Compound & Space group & Functional & Result \\
\hline
Sc6As2P3S & C2/m & DFT (r2SCAN) & electron occupation of the 3p subshell per phosphorus atom 4.1; centre of gravity of the occupied P 3p states with respect to the Fermi energy -3.18 eV; electron occupation of the 3p subshell per sulfur atom 4.8; centre of gravity of the occupied S 3p states with respect to the Fermi energy -4.83 eV \\
Hf2Rh3In2 & R-3m & DFT (r2SCAN) & reflectance (λ = 450 nm) 42 %; reflectance (λ = 550 nm) 49 %; reflectance (λ = 633 nm) 46 %; reflectance (λ = 650 nm) 45 % \\